amorphous In-Zn mixed oxide with a molar In-to-Zn ratio of 1:3, O atom (of a hydroxyl; neighbours Zn at 2.00 Å (which has 4 O), Zn at 2.08 Å (4 O), Zn at 2.10 Å (4 O); H at 0.972 Å; 0.97 Å from the defect) at interstitial H (charge -1; as a hydroxyl; nearest metals In at 2.5 Å, Zn at 2.5 Å, Zn at 2.6 Å, Zn at 2.6 Å and Zn at 2.7 Å) by r2SCAN ΔSCF (remark: a learned potential made the glass; it may ionize in a larger cell; metals trap two of the electrons, and in HSE06 such forms are almost never as stable as charge +1; includes a lasting rearrangement of the glass; without the cell's charged background, about 0.2 eV higher per unit of positive charge) -> O 1s core-level binding energy shift relative to the O average in the defect-free film 1.63 eV
SiO2 on GaN(1-100), O atom (bonded to 1 H at 0.97 Å, 1 Si at 1.67 Å and 1 Ga at 2.05 Å; bonded to the added H; 1.0 Å into the amorphous SiO2 from the interface) at an N vacancy with added 2 H (charge +3; 0.3 Å into the amorphous SiO2 from the interface) in a stack by HSE06 ΔSCF (remark: atoms' shifts narrowly missed their lab check; one small model of the interface; atoms move off their sites; the passivant doesn't stay bonded at the defect; a lower structure may be missing) -> ΔBE (O 1s, same atom, with defect minus without) 4.60 eV
In-Ga-Zn oxide (amorphous, 2:1:3 metal atomic ratio), O atom (neighbours Ga at 1.87 Å (which has 4 O), Zn at 2.03 Å (4 O), In at 2.06 Å (3 O), Zn at 2.17 Å (4 O); 3.27 Å from the defect) at an O vacancy (charge +2; the missing O was bonded to 2 In and 2 Zn; nearest metals In at 2.4 Å, In at 2.4 Å, Zn at 2.6 Å, Zn at 3.4 Å and Zn at 3.5 Å) by HSE06 ΔSCF on r2SCAN geometries (remark: not checked against measurements; a learned potential made the glass; without the cell's charged background, about 0.2 eV higher per unit of positive charge) -> O 1s core-level binding energy shift relative to the O average in the defect-free film 1.26 eV
Si4O5N2 on Si(001), O atom (bonded to 2 Si at 1.59 to 1.66 Å with an angle of 149°; 2.7 Å from the defect's centre; 0.7 Å into the amorphous Si4O5N2 from the interface) at a regular Si-Si bond with added F (charge -1; 1.0 Å into the Si from the interface) in a stack by HSE06 ΔSCF (remark: atoms' shifts narrowly missed their lab check; one small model of the interface; atoms move off their sites; a bond of the stack has broken) -> ΔBE (O 1s, same atom, with defect minus without) -0.96 eV
Al2O3/GaN(0001), O atom (bonded to 3 Al at 1.79 to 1.84 Å; 5.2 Å from the defect's centre; 3.1 Å into the amorphous Al2O3 from the interface at the Ga face (0001) of GaN) at an O vacancy (charge +2; 1.1 Å into the amorphous Al2O3 from the interface at the Ga face (0001) of GaN) in a stack by r2SCAN ΔSCF on HSE06 geometries (remark: atoms' shifts narrowly missed their lab check; one small model of the interface; the glass has partly ordered; includes a wider rearrangement of the stack) -> ΔBE (O 1s, same atom, with defect minus without) 0.93 eV
W(001)/o-Hf0.5Zr0.5O2/W(001) capacitor with an excess of 6.0 O/nm², O atom (bonded to 1 W at 1.94 Å and 2 Zr at 2.13 to 2.18 Å; 3.2 Å from the defect's centre; 2.0 Å into the orthorhombic Hf0.5Zr0.5O2 from the electrode's outer plane that the polarization points towards) at interstitial N (in the electrode's outer plane that the polarization points towards) in a stack by PBEsol ΔSCF on r2SCAN geometries (remark: atoms' shifts narrowly missed their lab check; one small model of the interface; the stack has a lower, rebuilt form; atoms move off their sites) -> ΔBE (O 1s, same atom, with defect minus without) 0.20 eV, initial-state contribution to the O 1s core-level shift relative to the same atom without the defect 0.21 eV, final-state contribution to the O 1s core-level shift relative to the same atom without the defect -0.01 eV
In-Ga-Zn oxide (amorphous, 4:1:1 metal atomic ratio), O atom (neighbours Ga at 1.83 Å (which has 4 O), In at 2.06 Å (5 O), In at 2.11 Å (5 O); 2.66 Å from the defect) at an O vacancy (charge +2; the missing O was bonded to 2 In and 1 Ga; nearest metals In at 2.3 Å, Ga at 2.6 Å, In at 2.8 Å, Zn at 3.0 Å and In at 3.8 Å) by HSE06 ΔSCF on r2SCAN geometries (remark: not checked against measurements; a learned potential made the glass; without the cell's charged background, about 0.2 eV higher per unit of positive charge) -> O 1s core-level binding energy shift relative to the O average in the defect-free film 0.26 eV
HfO2/SiO2 on strained Si0.75Ge0.25(001) with the in-plane lattice constant of Si, O atom (bonded to 3 Si at 1.77 to 1.89 Å; 2.3 Å from the defect's centre; 1.9 Å into the amorphous SiO2 from the Si0.75Ge0.25/SiO2 interface at the channel's upper face) at a Si dangling bond (backed by one Ge, one O and one Si) with added S (charge +1; at the Si0.75Ge0.25/SiO2 interface at the channel's upper face) in a stack by PBEsol ΔSCF on HSE06 geometries (remark: atoms' shifts narrowly missed their lab check; one small model of the interface; the alloy is an ordered stand-in; the defect has rebonded away from its first site) -> ΔBE (O 1s, same atom, with defect minus without) 1.47 eV, initial-state contribution to the O 1s core-level shift relative to the same atom without the defect 2.33 eV, final-state contribution to the O 1s core-level shift relative to the same atom without the defect -0.86 eV
amorphous In-Zn mixed oxide with a molar In-to-Zn ratio of 5:1, O atom (neighbours Zn at 2.06 Å (which has 5 O), In at 2.07 Å (5 O), In at 2.13 Å (5 O), In at 2.52 Å (4 O); 3.06 Å from the defect) at an O vacancy holding one H (charge -1; as H on metal; the missing O was bonded to 4 In; nearest metals In at 1.9 Å, In at 2.0 Å, In at 2.3 Å, In at 2.9 Å and Zn at 3.7 Å) by HSE06 ΔSCF on r2SCAN geometries (remark: not checked against measurements; a learned potential made the glass; it may ionize in a larger cell; metals trap two of the electrons, and in HSE06 such forms are almost never as stable as charge +1; without the cell's charged background, about 0.2 eV higher per unit of positive charge) -> O 1s core-level binding energy shift relative to the O average in the defect-free film -0.43 eV
a-HfO2/1L-WSe2 heterostructure, O atom (bonded to 1 H at 0.97 Å and 3 Hf at 2.10 to 2.67 Å; bonded to the added H; 2.7 Å into the amorphous HfO2 from the interface) at interstitial H (charge +1; 1.7 Å into the amorphous HfO2 from the interface) in a stack by r2SCAN ΔSCF on HSE06+D3(BJ) geometries (remark: atoms' shifts narrowly missed their lab check; one small model of the interface; includes a wider rearrangement of the stack) -> ΔBE (O 1s, same atom, with defect minus without) 2.05 eV
In-Ga-Zn oxide (amorphous, 2:3:1 metal atomic ratio), O atom (of a hydroxyl; neighbours Ga at 1.94 Å (which has 5 O), Zn at 2.04 Å (6 O); H at 0.981 Å; 0.98 Å from the defect) at interstitial H (charge -1; as a hydroxyl; nearest metals Ga at 2.4 Å, Zn at 2.6 Å, In at 2.8 Å, Ga at 3.0 Å and Ga at 3.1 Å) by LAK ΔSCF on r2SCAN geometries (remark: a learned potential made the glass; metals trap two of the electrons, and in HSE06 such forms are almost never as stable as charge +1; includes a lasting rearrangement of the glass; without the cell's charged background, about 0.2 eV higher per unit of positive charge) -> O 1s core-level binding energy shift relative to the O average in the defect-free film 0.76 eV
amorphous Ga-Zn mixed oxide with a molar Ga-to-Zn ratio of 1:5, O atom (neighbours Zn at 1.91 Å (which has 4 O), Zn at 1.99 Å (4 O), Zn at 2.02 Å (4 O), Zn at 2.49 Å (5 O)), quenched structure 7, no defects by HSE06 ΔSCF on r2SCAN geometries (remark: not checked against measurements; a learned potential made the glass) -> O 1s core-level binding energy shift relative to the O average in the defect-free film -0.32 eV
fluorinated bixbyite Y2O3(111), with 3.1 bridging F per nm², O atom (in C5H7O2; bonded to C, and to Y of the surface) of reacted acetylacetone (enol) (split into C5H7O2 (on Y) and H (on O)), coverage 0.52 per nm² by HSE06 ΔSCF on r2SCAN+rVV10 geometries (remark: not checked against measurements; other products may be lower) -> O 1s XPS chemical shift from O bound to C in gas-phase acetylacetone (Hacac) -0.97 eV
amorphous InGaZnO4 quenched at 270 K/ps, O atom (neighbours Ga at 1.91 Å (which has 5 O), Ga at 1.91 Å (5 O), In at 2.20 Å (5 O); 3.59 Å from the defect) at an O vacancy with one H 3.6 Å away (charge -1; as H on metal; the missing O was bonded to 2 In and 1 Ga; the metals nearest to the vacant site are Zn at 1.5 Å, In at 1.9 Å, Zn at 2.1 Å, Zn at 2.6 Å and Ga at 3.0 Å) by HSE06 ΔSCF on r2SCAN geometries (remark: not checked against measurements; a learned potential made the glass; metals trap two of the electrons, and in HSE06 such forms are almost never as stable as charge +1; includes a lasting rearrangement of the glass; without the cell's charged background, about 0.2 eV higher per unit of positive charge) -> O 1s core-level binding energy shift relative to the O average in the defect-free film -0.23 eV
bare Ge(100), with buckled dimers (p(2×2)), O atom (bonded to 2 H, and to Ge of the surface) of intact adsorbed H2O, coverage 0.78 per nm² by HSE06 ΔSCF on r2SCAN+rVV10 geometries (remark: not checked against measurements) -> ΔBE(O 1s) vs. gas-phase H2O (reference O bonded to 2 H) -0.84 eV
In-Ga-Zn oxide (amorphous, 1:1:2 metal atomic ratio), O atom (of a hydroxyl; neighbours Ga at 1.93 Å (which has 4 O), Zn at 2.06 Å (4 O), In at 2.31 Å (6 O); H at 0.982 Å; 0.98 Å from the defect) at interstitial H (charge +1; as a hydroxyl; nearest metals Ga at 2.4 Å, Zn at 2.5 Å, Ga at 2.7 Å, Zn at 2.8 Å and In at 2.9 Å) by HSE06 ΔSCF on r2SCAN geometries (remark: a learned potential made the glass; without the cell's charged background, about 0.2 eV higher per unit of positive charge) -> O 1s core-level binding energy shift relative to the O average in the defect-free film 2.42 eV